DFT results

formula & symmetry & case & method & remark & substitution energy E$_{sub}$ [eV] \\
\hline
cubic ScHfRuCo & F-43m, No. 216 & substitutional iridium impurity at the cobalt site, 1 in 8 & PBEsol & doubtful & -1.3 \\
orthorhombic ZrAgZnSn & Pmmm, No. 47 & substitutional germanium impurity at the tin site, 1 in 8 & r²SCAN & - & -0.1 \\
trigonal TaPtS$_{2}$Se$_{2}$ & P3m1, No. 156 & substitutional iron impurity at the tantalum site, 1 in 4 & MACE-MPA-0 (machine-learned potential) & doubtful: it includes the strain energy of another functional's geometry & 1.6 \\
LaIr2B2N & I4/mmm & Rh substituting for Ir, 1 in 10 & r²SCAN & - & 0.0 \\
monoclinic Mg$_{4}$Cd$_{4}$Se$_{5}$Te$_{3}$ & Pm, No. 6 & substitutional sodium impurity at the magnesium site (site 2 of 4), 1 in 8 & PBEsol & - & 1.4 \\
trigonal Hf$_{3}$TiBi$_{2}$P$_{2}$ & P3m1, No. 156 & substitutional antimony impurity at the bismuth site (next to 6 Hf), 1 in 8 & PET-OMAD-S (machine-learned potential) & - & -0.7 \\
orthorhombic SrTi$_{2}$Nb$_{2}$O$_{6}$ & Cmmm, No. 65 & substitutional sulfur impurity at the oxygen site (3-fold site), 1 in 18 & r²SCAN & doubtful: it includes the strain energy of another functional's geometry & 3.4 \\
tetragonal La$_{2}$O & P4/mmm, No. 123 & substitutional phosphorus impurity at the oxygen site, 1 in 8 & PBEsol & - & 3.8 \\